First-principles data

r²SCAN run on orthorhombic CaAu5GaGe in Imm2 finished: mean distance from Ge to its 7 nearest neighbours = 2.697 Å